Simulation summary

- monoclinic Hf1 Nb1 O8 Ti2 (Cm, no. 8), (001) plane strained biaxially by +1.5%: DFT-PBEsol (remark: doubtful) DOS near E_F (about ±0.4 eV) 0.355 states/eV per atom
- CuZnO2 (P3m1): DFT-PBEsol DOS near E_F (about ±0.4 eV) 0.638 states/eV per atom, spin polarization ratio near the Fermi energy -5.22 %, Voigt–Reuss–Hill shear modulus 26.23 GPa, isotropic Young's modulus in the Voigt–Reuss–Hill (VRH) scheme 74.26 GPa, elastic tensor component C11 184.9 GPa, elastic tensor component C12 130.0 GPa
- TiTaCo8Cu2 (R3m), -3% uniaxial strain along [0001]: DFT-r2SCAN (remark: doubtful) DOS near E_F (about ±0.4 eV) 0.899 states/eV per atom, spin polarization ratio near the Fermi energy -53.09 %, max. atomic spin moment m_s 1.676 μB
- orthorhombic Hf1 O8 Ti2 V1 (Cmmm, no. 65), (010) plane strained biaxially by -1.6%: DFT-PBE (remark: doubtful: the average over energy may be far from the value at the Fermi level itself, and can even change the other way) DOS near E_F (about ±0.4 eV) 0.260 states/eV per atom, spin polarization ratio near the Fermi energy 93.32 %
- Y2Al2GeSi (C2/m), +3% biaxial strain in the (100) plane: DFT-PBE DOS near E_F (about ±0.4 eV) 0.315 states/eV per atom, strain energy per atom 20.86 meV atom⁻¹, average in-plane stress (tensile positive) 5.190 GPa
- hexagonal Mo1 Ni6 Si6 (P6/mmm, no. 191), (0001) plane strained biaxially by +2.4%: DFT (LDA) (remark: doubtful) DOS near E_F (about ±0.4 eV) 0.430 states/eV per atom
- orthorhombic Mo2 Nb1 S8 W1 (Pmm2, no. 25), at 3 GPa: DFT-PBEsol (remark: doubtful) DOS near E_F (about ±0.4 eV) 0.236 states/eV per atom
- MnGa4 (Im-3m), +1.2% biaxial strain in the (001) plane: DFT-PBEsol (remark: doubtful) DOS near E_F (about ±0.4 eV) 0.372 states/eV per atom, strain energy per atom 2.977 meV atom⁻¹
- trigonal Ag3 Au7 Bi3 Sn2 (P3m1, no. 156), at 1.5 GPa: DFT-PBE DOS near E_F (about ±0.4 eV) 0.353 states/eV per atom
- VOF (P21/c): DFT-PBEsol DOS near E_F (about ±0.4 eV) 0.361 states/eV per atom, spin polarization ratio near the Fermi energy 99.56 %, max. atomic spin moment m_s 1.907 μB
- orthorhombic Co2 Hf3 Si3 (Cmcm, no. 63): DFT-PBE DOS near E_F (about ±0.4 eV) 0.712 states/eV per atom
- cubic Ni2 O4 Zn1 (Fd-3m, no. 227): LDA+U DOS near E_F (about ±0.4 eV) 0.404 states/eV per atom, spin polarization ratio near the Fermi energy 99.98 %, max. atomic spin moment m_s 1.311 μB
- tetragonal pentamolybdenum trisilicide: DFT-PBE DOS near E_F (about ±0.4 eV) 0.892 states/eV per atom
- tetragonal Mg1 Ru1 Sn4 (I4/mcm, no. 140), +2.4% biaxial strain in (001), no Poisson relaxation: DFT-PBE (remark: doubtful) DOS near E_F (about ±0.4 eV) 0.298 states/eV per atom, strain energy per atom 13.16 meV atom⁻¹
- trigonal Mo1 Nb1 S8 W2 (P3m1, no. 156): DFT (LDA) (remark: doubtful) DOS near E_F (about ±0.4 eV) 0.188 states/eV per atom
- monoclinic Mn6 Ni5 Pt1 (P2/m, no. 10): DFT-PBEsol DOS near E_F (about ±0.4 eV) 0.702 states/eV per atom, spin polarization ratio near the Fermi energy -33.37 %, max. atomic spin moment m_s 3.550 μB
- monoclinic Al6 Nb1 Ta1 (C2/m, no. 12), (001) plane strained biaxially by +3.6%: DFT-r2SCAN DOS near E_F (about ±0.4 eV) 0.165 states/eV per atom
- orthorhombic Co12 Nb1 Ti3 (Cmmm, no. 65), (010) plane strained biaxially by -1.5%: DFT (LDA) DOS near E_F (about ±0.4 eV) 1.265 states/eV per atom
- orthorhombic Fe1 Ge1 Sn1 (Ima2, no. 46), non-spin-polarized: DFT-r2SCAN (remark: doubtful) DOS near E_F (about ±0.4 eV) 0.970 states/eV per atom
- hexagonal germanium(II) selenide (GeSe) (P63/mmc, no. 194): vdW-DF-cx DOS near E_F (about ±0.4 eV) 0.133 states/eV per atom, energy relative to the rock-salt phase 72.14 meV atom⁻¹
- Zr4Co7Ge6 (Im-3m): PW91 DOS near E_F (about ±0.4 eV) 0.501 states/eV per atom
- hexagonal C3 Ta1 Zr2 (P-6m2, no. 187): DFT-PBEsol DOS near E_F (about ±0.4 eV) 0.250 states/eV per atom
- antiperovskite Mn3ZnC, ferromagnetic order: DFT-PBEsol DOS near E_F (about ±0.4 eV) 0.761 states/eV per atom, spin polarization ratio near the Fermi energy -34.35 %, max. atomic spin moment m_s 2.093 μB [lab value: Mn3ZnC (cubic, Pm-3m): ordered moment 1.6 μB (for Mn, ferromagnetic cubic phase, between 233 K and 380 K)]
- Mo2CuNiAl8 (P4/mmm): WC DOS near E_F (about ±0.4 eV) 0.196 states/eV per atom